Au3Ni (C2/m), Zn(Ni), 1 out of 8; PBEsol; unit-cell edge length a: 5.601 Å; length of lattice vector b: 5.597 Å; cell parameter along the c axis: 8.386 Å; ⟨d⟩ from the doped site to its 12 NNs: 2.815 Å; volume change per atom: 0.613 %
bcc tantalum; r2SCAN; unit-cell edge length a: 3.311 Å; density ρ: 16.56 g/cc; average distance from each atom to its closest neighbor: 2.867 Å; average distance from Ta to its 8 nearest neighbors: 2.867 Å [observed: a = 3.31 Å (bcc), density = 16.6 g/cm³ (cubic)]